DFT results

Crystal	Symmetry	System	Functional	Remark	Result
W(110) with 3.5×10¹⁴ F/cm² on its terrace	-	etch step *WO2F + *F → WO2F2(g) (the W is an adatom, and takes F from the terrace), in-plane supercell area: 1.13 nm2	r²SCAN+rVV10	other bonds change too; the saddle may be that of another motion	interatomic W-F distance in the activated complex (bond made by the reaction) 3.31 angstrom; W–F distance at the saddle point, shorter of two bonds broken by the reaction 2.83 angstrom; r‡(W-F), longer of two cleaved bonds 3.52 angstrom; lower bound for the TS imaginary mode (magnitude) 113 cm^-1
indium and tantalum co-doped tetragonal-phase ZrO₂ (P42/nmc), at 12.5% and 12.5% of cation sites, respectively	-	fully relaxed Zr₂₄In₄Ta₄O₆₄ supercell, one special quasi-random structure	DFT-LDA	not checked against measurements	calculated bandgap (counting any defect levels) 3.6 eV
single S atom adsorbed on free-standing pentagonal PdS₂ monolayer	-	-	r²SCAN+rVV10	-	stable charge state at midgap Fermi level 0.00 e
dangling bond on a Ga atom back-bonded to two As and one O, near the interface between Al₂O₃ and In₀.₅Ga₀.₅As(001) terminated by cations	-	0.5 Å into the In0.5Ga0.5As from interface 1, the upper cation-terminated (001) face of In0.5Ga0.5As against Al2O3, total charge 0, reaction: Ga• + H2 → Ga-H + H	LC-ωPBE	one path at one site in one model; the released atom ends up bonded, not free; not checked against measurements	E_TS − E_IS 0.96 eV
Y,Si-codoped polar orthorhombic (Pca2_1) HfO₂ with Y on 6.25% and Si on 3.12% of the cation sites and compensating vacancies on 1.56% of the O sites	-	fully relaxed Hf₂₉Y₂SiO₆₃ supercell, one special quasi-random structure	DFT-LDA	not checked against measurements	K_VRH 216 GPa; arithmetic mean of the Voigt and Reuss shear moduli 99 GPa
imidazole adsorbed on bare RuO2(110)	-	coverage 0.85 per nm², intact	r²SCAN+rVV10	the slab's magnetism is unchecked; the slab's magnetism is probably much exaggerated	q_ads (Bader, net) 0.20 e; change in work function on adsorption (ΔΦ) -1.60 eV; modulus of the adsorbate's Hirshfeld-projected spin magnetic moment 0.01 μ_B
gaseous ZnH(OiPr)	-	name: hydrido(isopropoxo)zinc	r²SCAN-D4//ωB97X-D3(BJ)	not checked against measurements	vertical ionisation energy (VIE) 9.22 eV; AIE 8.84 eV
Ru(0001), with a quarter layer of O in hcp hollows (2×2)	-	inhibitor layer of (dimethylamino)trimethylsilane (bound by SiMe3(NMe2) → SiC3H9* + C2H6N*), 1.76 nm² cell, 0.6 molecules per nm²	r²SCAN+rVV10	-	⟨d(Si–O)⟩ for bonds to the surface 1.70 angstrom; average Bader partial charge of the largest surface-bound fragment of a molecule 0.84 e; change in the surface-normal dipole moment per cell compared with the uninhibited surface, positive if its positive end is on the vacuum side 1.00 e Å
m-hafnium oxide	-	potassium interstitial, best-case growth conditions for incorporation, μ_K = 0 eV with the elemental standard state as zero	r²SCAN with HSE06 band edges	a lower state may be missing; not checked against measurements	energy of formation for net charge +1 with the electron chemical potential at the VBM 1.56 eV; defect formation energy at mid-gap 4.40 eV
amorphous indium gallium zinc oxide with an atomic ratio of In:Ga:Zn = 10:1:1	-	O atom (neighbours Ga at 1.85 Å (which has 5 O), In at 2.13 Å (5 O), In at 2.20 Å (5 O), In at 2.21 Å (6 O); 2.43 Å from the defect) at interstitial H (charge -1; as H on metal; nearest metals In at 2.0 Å, In at 2.0 Å, In at 2.5 Å, In at 3.0 Å and Zn at 3.1 Å)	DFT (r2SCAN)	such values missed their lab check; a learned potential made the glass; usually not the lowest form at this charge	¹⁷O C_Q -2.15 MHz; EFG asymmetry parameter η 0.59
P42/nmc tetragonal ZrO₂ containing 6.25% titanium on the metal sites	-	-2% biaxial strain relative to the polar phase's (111) plane, lowest-energy orientation for this phase, one Zr₃₀Ti₂O₆₄ SQS cell	r²SCAN+rVV10	-	density ρ 5.984 g/cm3; effective infrared-active mode frequency 226 cm^-1
iridium	Fm3̄m	freestanding 1.09-nm-thick (110)-oriented thin film, thickness: 8 atomic layers, top-side adsorbate: ordered N at 9.5 atoms/nm², temperature: 300 K, transport direction: [11̄0]	RPBE on rescaled r²SCAN geometries	not checked against measurements	Sharvin conductance per unit width 20.2 G₀/nm; Sharvin conductance per unit cross section G_Sh/A 1.42 ×10¹⁵ S/m²; ballistic conductance per area normalized to the bulk value 0.715; CRTA conductivity divided by the bulk value at identical τ 0.469
electron-induced heterolytic cleavage CH₂FCH₂ → C₂H₃F⁺ + H⁻ in the gas phase	-	parent molecule: 2-fluoroethyl radical	CCSD(T)//ωB97X-D3(BJ)	not checked against measurements	thermodynamic threshold (T = 0 K) 10.93 eV
intermetallic Al₂Ti	Cmmm	cell chosen so that a < b	r²SCAN + Boltzmann transport	this method missed its lab check	EMFP at 295 K, ∥ a (ρλ product / phonon-limited resistivity) 12.2 nm; electron mean free path in the b direction at 295 K, as the ρλ product over the electron-phonon resistivity 11.8 nm; EMFP at 295 K, ∥ c (ρλ product / phonon-limited resistivity) 11.2 nm; λ_e along a (current-weighted, T = 295 K) 13.1 nm; current-weighted electron mean free path along the b axis at 295 K 12.7 nm; electron mean free path along [001], weighted by contribution to the current, at 295 K 12.1 nm
gas-phase reaction [BH2F]2 → 2 BH2F	-	-	a collision-limit estimate on ωB97M(2)//PBE0-D3(BJ)	not checked against measurements; at the collision or kT/h limit	maximum possible log10 k∞ at 400 °C, k∞ in s⁻¹ 13.1
the aqueous cleavage of the Ge-O bond of Ge(OH)3-OH by H3PO4	-	3 further explicit waters, etchant at 1 mol/L, associative path	B3LYP-D4/C-PCM	this method missed its lab check	free energy rise between the two structures that determine the ωB97M-V barrier (25 °C) 34.4 kJ mol⁻¹
O-terminated TiN(111) with 1 ML O on the sites of the next N layer and H on 1/3 of the O atoms	-	reaction Mo(cht)(CO)3 → Mo(cht)(CO)2* + CO (Mo(cht)(CO)3 = tricarbonyl(cycloheptatriene)molybdenum), 0.93 nm² periodic slab, gas held at 10 Pa	transition-state theory on optB88-vdW//r²SCAN+rVV10	r2SCAN+rVV10 missed its lab check on sticking probabilities; a higher saddle may lie on the way	Arrhenius E_a of the reaction from the adsorbed state at 250 °C 1.56 eV; log10(k/s⁻¹) from the adsorbed state at 250 °C -2.4; log10 k_r (reverse reaction, k_r in s⁻¹) at 250 °C 8.1; log10 of the reaction probability at 250 °C -11.5
InGaZnO4	P2/m	interstitial O next to interstitial O, Ga and Zn ordered in rows, charge -2, C1 symmetry, local vibrational mode: the highest of 2, mainly a stretch of O-O	DFT (r2SCAN)	its lab check passed, but had no case like this; the structure may be metastable in r2SCAN; may depend on the cell's size and k-points	harmonic wavenumber ν̃ 885 cm^-1; ω_harm (¹⁸O substituted for ¹⁶O at both defect O atoms) 860 cm^-1; harmonic wavenumber ν̃ with oxygen-18 substituted for one oxygen-16 atom at a distance of 1.50 Å from the defect's oxygen 861 cm^-1
amorphous In-Ga-Zn oxide (In:Ga:Zn = 2:2:1)	-	In atom (neighbours O at 2.07, 2.15, 2.15, 2.27, 2.29 and 2.31 Å; nearest metal Zn at 3.17 Å), defect-free, quenched sample 5	DFT (r2SCAN)	not checked against measurements; a learned potential made the glass	initial-state chemical shift of the In 1s binding energy from its mean in the defect-free film -0.21 eV
TiO₂:Al (rutile, 2 Al_Ti + 1 V_O in 8 f.u.)	-	(101) film strained to lattice-match RuO₂, minimum-energy configuration among those sampled, P1 space group	DFT (PBEsol)	not checked against measurements	lowest optical phonon frequency at q = 0 (23-atom cell, no non-analytic correction) 92 cm^-1; max. optical phonon freq. at Γ (23-atom cell, no NAC) 855 cm^-1
amorphous indium gallium zinc oxide with an atomic ratio of In:Ga:Zn = 2:1:1	-	In atom (bonded to 6 O; to 5 O without the defect; 2.99 Å from the defect) at interstitial H (charge -1; as H on metal; nearest metals Ga at 1.8 Å, In at 2.1 Å, Zn at 2.6 Å, Zn at 2.7 Å and In at 3.0 Å)	HSE06 on r²SCAN geometries	such values missed their lab check, which had only other elements; a learned potential made the glass; usually not the lowest form at this charge	indium-115 quadrupolar coupling C_Q 255 MHz
Re(0001) with 1.0×10¹⁴ F/cm² on its terrace	-	etch step *ReF3 + *F → ReF4(g) (the Re is an adatom, and takes F from the terrace), in-plane supercell area: 1.05 nm2	RPBE//r²SCAN+rVV10	not checked against measurements; the open-shell product is less sure	reaction energy including product desorption 2.73 eV; energy change on desorption of the gaseous product 2.34 eV; desorption energy of the gas-phase product from its most stable adsorbed configuration found 2.56 eV
adlayer of Cp on Si-terminated ZrSi2(021) (axes c < a < b)	-	periodic surface cell of 1.53 square nanometres	RPBE//rev-vdW-DF2	not checked against measurements	average formation energy per adsorbate at a coverage of 4.6 nm⁻², relative to gas-phase CH₄ and H₂ 7.31 eV; average formation energy per adsorbate at a coverage of 5.2 nm⁻², relative to gas-phase CH₄ and H₂ 7.54 eV
gas-phase reaction W(CO)5(py) → W(CO)5 + pyridine	-	py: pyridine	r²SCAN-D4//PBE0-D3(BJ)	this method missed its lab check	bond-breaking enthalpy at 298 K 159.7 kJ mol⁻¹
amorphous indium gallium zinc oxide with an atomic ratio of In:Ga:Zn = 2:1:2	-	O atom (bonded to 3 In and 1 Zn at 1.96 to 2.33 Å), sample 1, generated by quenching, no defect introduced	LAK on r²SCAN geometries	such values missed their lab check; a learned potential made the glass	¹⁷O C_Q -1.98 MHz
the 180° domain wall on (10-10) in wurtzite CdSe	-	the zigzag inversion boundary IDB*, at +3% biaxial strain across the polar axis	DFT (r2SCAN)	not checked against measurements	domain wall energy density 70.2 mJ/m²; ΔE‡ for a one-step displacement of the whole domain wall, per wall area 128.7 mJ/m²; ΔP across the domain wall 88.5 μC/cm2
H₃O⁺-assisted hydrolysis of Si(OSiH₃)F₂–OSiH₃ (a cluster mimicking SiO₂) at the Si–O bond in water	-	3 extra explicit H2O, [etchant] = 1 M, associative pathway	PBE0-D3(BJ)/SMD//B3LYP-D4	this method missed its lab check; probably too high, as the hydronium must stay beside the bond	G(TS3, H transfer) − G(isolated reactants) at 25 °C 77.8 kJ mol⁻¹; Gibbs free energy of the fourth intermediate (adduct) relative to the separated reactants at 25 °C 75.5 kJ mol⁻¹; ΔG for forming the fifth intermediate, an adduct, from the separate reactants at 25 °C 72.9 kJ mol⁻¹; G(TS4) − G(separated reactants) for Si-O cleavage at 25 °C 80.3 kJ mol⁻¹; free energy of the product complex with respect to the isolated reactants at 25 °C 51.6 kJ mol⁻¹
V_Ge near the interface of Si₀.₅Ge₀.₅ grown pseudomorphically on Si(001)	-	at a depth of 2.1 Å in the Si₀.₅Ge₀.₅ from interface 1, with 2 Ge + 2 Si as nearest neighbors	hybrid DFT (HSE06)	one site in one model; this method missed its lab check	effective correlation energy U for defect charge q = -1 0.15 eV
a bilayer of WSSe (Se-W-S from the bottom) on WSe2 in AbA BcB stacking	-	sites lettered from the bottom, anions in capitals, strained to a common lattice	rev-vdW-DF2	not checked against measurements; sensitive to the choice of valence shells	interlayer distance between facing atomic planes 3.211 angstrom
aqueous half-reaction [MoF(OH)3(H2O)2] + e⁻ ⇌ [MoF(OH)3(H2O)2]⁻	-	-	LC-ωPBE-D3(BJ)/SMD//B3LYP-D4 with no outer waters and a literature proton hydration energy	the same calculation in ωB97M-V/SMD missed its lab check; the method's mean absolute error on like measurements is 0.44 V	E° vs SHE -0.96 V
silicon	Fd3̄m	cleavage fracture on a (111) plane decorated with Ti_Si substitutional defects, Ti coverage 1.95 atoms nm⁻² or 1 per 4 primitive 1×1 cells, no net cell charge, cleavage through a 2.36 Å interlayer gap	r²SCAN+rVV10 on r²SCAN geometries	not checked against measurements; may depend on the slab's thickness; less certain, as the guest may lift the face's reconstruction	change in relaxed cleavage energy per titanium atom (energy of segregation from the crystal to the cleaved surface, negative means embrittlement) -1.78 eV; relative change in relaxed W_sep vs. the pure crystal -16.8 %; relaxed work of separation W_sep (both surfaces combined) 2.74 J/m2
gas-phase negative ion formation via e⁻ + RuI(CO) → Ru(CO)⁻ + I	-	-	CCSD(T)//ωB97X-D3(BJ)	not checked against measurements; includes a large, rough spin-orbit shift; a ground state's spin is unsure; spin-contaminated	thermodynamic threshold (T = 0 K) 1.17 eV